Calculated properties

monoclinic wolframite-type copper tungstate (P2/c, #13) / DFT (r2SCAN) / mass density 7.93 g cm⁻³ / signed distance to the hull of all other phases (positive above) 16 meV atom⁻¹ / crystal binding energy relative to isolated atoms 5.65 eV per atom [experiment: CuWO4 (distorted wolframite, P-1): density = 7.79 g/cm³ (single crystal, X-ray density, X-ray diffraction)]
PtCrSbO6 (P42nm), (100) surface / DFT (r2SCAN) / surface energy σ 1.60 J/m2
scheelite erbium orthovanadate / r2SCAN+rVV10 (remark: 4f moments left out) / total magnetic moment per atom 0.00 Bohr magnetons per atom
YAuO2 (P63/mmc) / hybrid DFT (HSE06) (remark: with spin-orbit coupling) / signed distance to the hull of all other phases (positive above) 46 meV atom⁻¹
Bi3LiO9Si2 (P21/c, #14), (10-2) slab / DFT (r2SCAN) / surface energy σ 0.50 J/m2
Fe7Co24Sb (Pm-3m) / DFT (r2SCAN) / V/N 11.3 Å³/atom
CoMoP (Pnma, #62) / DFT (r2SCAN) / shear modulus μ 131 GPa / Young's modulus 338 GPa
CO2Ti6 (P-31m, #162) / DFT (r2SCAN) / mass density 4.94 g cm⁻³ / signed distance to the hull of all other phases (positive above) 53 meV atom⁻¹ / crystal binding energy relative to isolated atoms 6.14 eV per atom / N(E_F) 0.78 per eV per atom